Simulation summary

* orthorhombic Na2TeO4 [Pbcn]: DFT (r2SCAN) rms vibrational amplitude of O in the a direction at 298 K 0.104 angstrom, u_rms(O) along b at 298 K 0.098 angstrom, √⟨u_c²⟩ of O at 298 K 0.090 angstrom